Simulation summary

Within HSE06, a complex of lanthanum at the hafnium position and tungsten at the hafnium position in monoclinic HfO<sub>2</sub> [P2<sub>1</sub>/c] (charge 0, spin 1/2, about C1 symmetry, nucleus: O with 3 Hf at 2.09 to 2.39 Å, 1 W at 2.17 Å and 1 O at 2.32 Å, 2.17 Å from the atom with the most spin) is found to have a Fermi contact hyperfine coupling a<sub>iso</sub> of ¹⁷O of -0.14 MHz, an A<sub>dip</sub>(¹⁷O) (A∥ = A<sub>iso</sub> + 2A_dip) of -3.24 MHz, an integrated spin magnetization in the atom's Voronoi volume of 0.024 electrons and a PAW-sphere p spin population of the atom of 0.004 electrons.
Al(CH3)3 adsorbed on Ru(0001) precovered with 2.5 acac per nm² (1.59 nm² cell, acac: acetylacetonate) was studied in r²SCAN+rVV10//rev-vdW-DF2 (remark: the same calculation in rev-vdW-DF2 missed its lab check on clean surfaces; an adsorbed state may be short-lived), where its ΔE<sub>ads</sub> (negative for stable adsorption) equals -1.23 eV.
Au on P's site in MoP [P-6m2] (rich limits set by the pure elements or spontaneous vacancies, ignoring other compounds) was studied in RPBE on r²SCAN geometries (remark: not checked against measurements), where its solution energy of Au under Mo-rich conditions, relative to bulk Au equals 2.09 eV and its solution energy of Au under P-rich conditions, relative to bulk Au equals 3.34 eV.
Iridium at the aluminum position in aluminum nitride (AlN) (charge -1, spin 3/2, about C3v symmetry, nucleus: N with 4 Al at 1.89 to 1.90 Å, 3.23 Å from the atom with the most spin) was studied in r²SCAN on HSE06 geometries, where its e²Qq/h (¹⁴N) equals -0.06 MHz and its integrated spin magnetization in the atom's Voronoi volume equals 0.024 electrons.
An ordered monolayer of the thiol C6H5F9S (R-SH → RS* + H*, R = 1H,1H,2H,2H-perfluorohexyl, H* on a surface anion) on bare (10-10) surface of GaN was studied in optB88-vdW on rev-vdW-DF2 geometries (remark: this kind of calculation missed its lab check), where its grafting density giving the lowest per-molecule energy (of 2.03, 2.43 and 3.04) equals 2.03 molecules/nm².
A step kink (step edge ∥ [011]) on the (100) surface of Ag [Fm-3m] (using the kinked (29 -5 3) surface without reconstruction, kink separation 11.5 Å, terraces of width 10.4 Å) was studied in PBEsol (remark: the same calculation in r2SCAN+rVV10 missed its lab check; not converged with the slab's thickness or the k-mesh), where its average thermal kink spacing estimated at 25 °C for non-interacting kinks equals 10 nm and its average thermal kink spacing estimated at 200 °C for non-interacting kinks equals 2.4 nm.
gaseous MoO2(Me-amd) (name: (N,N'-dimethylacetamidinato)dioxomolybdenum) was studied in G0W0@ωB97X-D3(BJ)//ωB97X-D3(BJ) (remark: not checked against measurements), where its binding energy of the occupied level numbered 25 from the HOMO, degenerate sets counted once equals 27.5 eV and its binding energy of the occupied level numbered 26 from the HOMO, degenerate sets counted once equals 30.2 eV.
Within r2SCAN, W replacing Al at the Σ5 (310) symmetric tilt boundary about [001] in the θ phase CuAl<sub>2</sub> (solute on the Al site 1.4 Å away from the interface plane, boundary area of 0.91 nm² per solute atom) (remark: not checked against measurements) is found to have a segregation energy relative to a substitutional site in bulk CuAl<sub>2</sub> (negative = favorable segregation) of -0.30 eV.
Within RPBE//r²SCAN+rVV10, the reaction O-H* + Zr(NEtMe)4 → O-Zr(NEtMe)3* + HNEtMe (first ligand exchange) on hydroxylated hexagonal La2O3(0001), with 10.0 OH per nm² (1.20 nm² cell) (remark: r2SCAN+rVV10 missed its lab check on barriers; crowded by its periodic images; includes a rearrangement after desorption) is found to have an overall kinetic barrier for reaction and desorption (largest cumulative climb between any state and a later one) of 1.58 eV.
Within DD-r²SCAN, lanthanum at the hafnium position in hafnium zirconium oxide (HfZrO<sub>4</sub>) [Pc] (total magnetic moment 2 μB for q = +1 and 1 μB for q = 0) (remark: the same atoms are lower as another defect; the host also self-traps holes; such values missed their lab check) is found to have a Franck-Condon photoionization energy for hole release from charge +1 of 2.41 eV.
Within PBEsol + Kubo-Greenwood, a-Mo<sub>36</sub>Si<sub>24</sub>N<sub>40</sub> (quenched from the melt, no thermal motion) (remark: the same calculation in r2SCAN missed its lab check on glasses; the true value may be far higher, owing to localization; glasses richer in Si come out far too low; quenched so fast that a real film may be bonded otherwise; a learned potential made the glass) is found to have a ρ<sub>0</sub> of 372 μΩ-cm.
A Zn atom (bonded to 4 O at 1.93 to 2.05 Å) in amorphous In-Zn oxide (In:Zn = 1:2) (defect-free, quenched sample 4) was studied in r2SCAN (remark: such values missed their lab check; a learned potential made the glass), where its ⁶⁷Zn quadrupole coupling constant (C_Q) equals -20.3 MHz and its η (EFG) equals 0.74.
Within binary-encounter-Bethe (BEB) theory on G0W0 levels//ωB97X-D3(BJ), gaseous Ni(vtms)(CO)2 (name: dicarbonyl(vinyltrimethylsilane)nickel) (remark: not checked against measurements) is found to have a total ionization cross section at an incident electron energy of 10 eV of 0.501 Å², a total ionization cross section at an incident electron energy of 12 eV of 1.48 Å², a total ionization cross section at an incident electron energy of 15 eV of 3.73 Å², a total ionization cross section at an incident electron energy of 20 eV of 9.49 Å², a total ionization cross section at an incident electron energy of 30 eV of 18.3 Å² and a total ionization cross section at an incident electron energy of 50 eV of 25.9 Å².
Within RPBE on r²SCAN geometries, rhenium at the molybdenum position in molybdenum silicide (MoSi<sub>2</sub>) [I4/mmm] (chemical potentials bounded by the elemental phases or spontaneous vacancy formation, competing compounds not considered) (remark: not checked against measurements; may not be converged with the cell's size) is found to have a solution energy of Re under Mo-rich conditions, relative to bulk Re of 0.35 eV and a solution energy of Re under Si-rich conditions, relative to bulk Re of -1.03 eV.
Ca/Nb co-doped rocksalt GaN with 25% Ca and 12.5% Nb on the cation sites (unstressed, disorder represented by a single Ga<sub>30</sub>Ca<sub>12</sub>Nb<sub>6</sub>N<sub>48</sub> quasirandom cell) was studied in LDA (remark: the same calculation in HSE06 missed its lab check), where its calculated bandgap (counting any defect levels) equals 1.74 eV.
the reaction Ta(CH3)3Cl2* → Ta(CH3)2Cl2* + CH3* on Si-terminated TaSi2(10-12) precovered with 6.5 CH3 per nm² (1.53 nm² cell) was studied in optB88-vdW//rev-vdW-DF2 (remark: the same calculation in rev-vdW-DF2 missed its lab check on clean surfaces' barriers; the surface itself rearranges; the layer rearranges into a higher form than its reference, and a lower one may exist), where its transition-state energy relative to the adsorbed reactant equals 1.49 eV and its TS energy vs. gas-phase reactant equals 0.84 eV.
the protonolysis reaction Ti(CH<sub>3</sub>)Cl<sub>3</sub> + (CH<sub>3</sub>)<sub>3</sub>CNH<sub>2</sub> → Ti((CH<sub>3</sub>)<sub>3</sub>CNH)(CH<sub>3</sub>)Cl<sub>2</sub> + HCl in the gas phase was studied in r²SCAN-D4//ωB97X-D3(BJ) (remark: the same calculation in ωB97M-V missed its lab check on activation energies; the saddle lies below the separated products), where its enthalpy of the singlet transition state relative to the separated reactants at 298 K equals 44.7 kJ mol⁻¹.
The band of the Mo-Cl stretch of Cl bonded to Mo (mixed with the skeletal bend at Mo bonded to Cl and three O; one mode per cell) at the reacting site after the step O-H* + MoO2Cl2 → O-MoO2Cl* + HCl on GaAs(110) passivated with one OH group on every outermost Ga and one H atom on every outermost As (slab model with a cell area of 1.4 nm²) was studied in r²SCAN+rVV10 (remark: not checked against measurements; the product may have lower forms), where its IR intensity per cell from the dynamic dipole normal to the surface equals 34 km/mol.
Within PBEsol on HSE06 geometries, rhodium at the zinc position in zinc oxide (ZnO) (charge 0, spin 3/2, about C3v symmetry, nucleus: O with 4 Zn at 1.97 to 1.99 Å, 3.21 Å from the atom with the most spin) is found to have a Fermi contact hyperfine coupling a<sub>iso</sub> of ¹⁷O of -2.66 MHz, an A<sub>dip</sub>(¹⁷O) (A∥ = A<sub>iso</sub> + 2A_dip) of -0.55 MHz, an electric quadrupole interaction constant eQV_zz/h of O-17 of 0.20 MHz and an integrated spin magnetization in the atom's Voronoi volume of 0.011 electrons.
Within ωB97X-D3(BJ), gaseous BBr2SiHBrCl is found to have a dipole moment of 1.11 D.
Within PBEsol on HSE06 geometries, a complex of tin at the silicon position and an interstitial copper atom in alpha-quartz SiO<sub>2</sub> [P3<sub>2</sub>21] (charge 0, spin 1/2, about C1 symmetry, nucleus: O with 2 Si at 1.61 to 1.62 Å, 3.2 Å from the atom with the most spin) (remark: this charge is never the stable one) is found to have a Fermi contact hyperfine coupling a<sub>iso</sub> of ¹⁷O of -31.3 MHz, an A<sub>dip</sub>(¹⁷O) (A∥ = A<sub>iso</sub> + 2A_dip) of -3.29 MHz, an electric quadrupole interaction constant eQV_zz/h of O-17 of -5.30 MHz and an integrated spin magnetization in the atom's Voronoi volume of 0.052 electrons.
Within r²SCAN+rVV10 on rev-vdW-DF2 geometries, an ordered monolayer of the carboxylic acid C7H6O2 (R-COOH → RCOO* + ½ H2, R = phenyl) on bare (110) surface of NiAl (remark: this kind of calculation missed its lab check) is found to have a packing density with the lower energy per molecule (3.46 vs. 4.33) of 4.33 molecules/nm².
Bismuth at the tantalum position in tantalum carbide (TaC) [Fm-3m] was studied in RPBE on r²SCAN geometries (remark: not checked against measurements), where its heat of solution of bismuth (references: bulk Bi and bulk Ta) equals 7.65 eV.
Within RPBE//rev-vdW-DF2, AlH2(acac) adsorbed on Al/Cu-terminated η2-CuAl(001) (axes b < c < a) (acac: acetylacetonate) (remark: the same calculation in rev-vdW-DF2 missed its lab check) is found to have a ΔE<sub>ads</sub> (negative for stable adsorption) of -1.10 eV and a formation energy referenced to solid Al and gas-phase CH<sub>4</sub>, H<sub>2</sub>O and H<sub>2</sub> of 4.08 eV.
Cl/In<sub>0.5</sub>Ga<sub>0.5</sub>As(110) with 5.5 Cl atoms nm⁻² adsorbed on the originally clean surface (in-plane supercell area: 1.46 nm2) was studied in HSE06//r²SCAN+rVV10 (remark: a rebuilt layer, which a real surface needn't reach; r2SCAN+rVV10 missed its lab check on level shifts; the alloy is an ordered stand-in), where its shift of the vacuum level from the unmodified surface, relative to the potential deep in the slab equals 1.71 eV.
A complex of fluorine at the oxygen position and fluorine at the oxygen position in bixbyite Sc<sub>2</sub>O<sub>3</sub> (most stable geometry for each charge state) was studied in DD-r²SCAN (remark: the supercell may bias an open shell's anisotropy; not checked against measurements), where its minimum dE_f/dε over defect orientations for biaxial tensile strain in the (001) plane, q = -1, E<sub>F</sub> at the VBM equals -121 meV/%, its (dE_f/dε_∥)_max over orientations, (001) biaxial strain, tension positive, q = -1, E<sub>F</sub> = E<sub>VBM</sub> equals -67 meV/%, its rate of change of the formation energy with uniaxial-stress tensile strain along [110], q = -1, Fermi energy at the valence band edge, lowest value over orientations equals -75 meV/% and its strain coefficient of the formation energy (tension positive) for uniaxial loading along [110] with free lateral relaxation, most positive over orientations, charge -1, Fermi level at E<sub>V</sub> equals -18 meV/%.
Within ωB97M-V/SMD//B3LYP-D4, the third TS in breaking the Si-O bond of the SiO<sub>2</sub> model cluster SiF<sub>3</sub>-OSi(OH)<sub>3</sub> with F⁻ ions in water (4 further explicit waters, etchant at 1 mol/L, associative path; at this point: 2 H transfers) is found to have a Si(central)–O(leaving) Wiberg index of 0.54, an IAO partial charge of the central Si of 1.96 e and an IAO atomic charge on the departing O atom of -1.04 e.
Within r2SCAN, a manganese-vacancy complex in alpha-Ti (lowest-energy structure on the migration pathway) (remark: a rival form or path lies close; the same calculation in PBEsol missed its lab check) is found to have a lowest principal elastic dipole moment (positive sign: defect expands the lattice) of -6.2 eV, an intermediate principal elastic dipole component (sign convention: positive = expansive) of -5.8 eV and a highest principal component of the elastic dipole tensor, P<sub>max</sub> (positive for expansion of the host) of -4.9 eV.
Within optB88-vdW on rev-vdW-DF2 geometries, an ordered monolayer of the phosphonic acid C11H23O3P (R-PO(OH)2 → RPO3H* + ½ H2, R = undec-10-enyl) on (100) face of bare copper (molecular coverage 3.94 nm⁻², 1 per periodic cell) (remark: this kind of calculation missed its lab check; such changes were mostly too negative; noisy by about 0.05 eV) is found to have a WF shift vs. uncoated substrate of -1.07 eV.
Within r2SCAN, vacancy-mediated migration of iridium in niobium nitride (Nb<sub>2</sub>N) [P-31m] (replacing niobium, with a niobium-site vacancy as its partner) (remark: this method missed its lab check) is found to have an activation energy of diffusion at a fixed vacancy concentration of 2.39 eV.
A Zn atom (bonded to 4 O at 1.94 to 2.06 Å) in a-InZnO (In:Zn = 1:5) (undefected host, quenched structure no. 3) was studied in HSE06 on r²SCAN geometries (remark: such values missed their lab check; a learned potential made the glass), where its ⁶⁷Zn quadrupole coupling constant (C_Q) equals 19.9 MHz.
A neutral silicon vacancy in iridium silicide (IrSi) [Pnma] was studied in PBEsol on r²SCAN geometries (remark: not checked against measurements), where its defect formation energy with the Si chemical potential set to bulk Si equals 3.62 eV.